SrRbSbCl<sub>6</sub> (P312, #149) was studied in AM05, where its electron band mass equals 1.42 m₀.

Within vdW-DF, KNaNb2O6 (Pm) is found to have a computed electronic band gap of 1.98 eV.

Within MACE-MPA-0 (machine-learned potential), Mn3Co5RuBi3 (Imm2) is found to have an aggregate shear-wave velocity V<sub>S</sub> of 2.176 km s⁻¹ and a Debye characteristic temperature from elastic data of 296.1 K.

Within DFT (LDA), Cr<sub>2</sub>WNb (Fm-3m, #225) (same cell size and shape as VWCr<sub>2</sub>) is found to have a net magnetization of 0.00 Bohr magnetons per atom.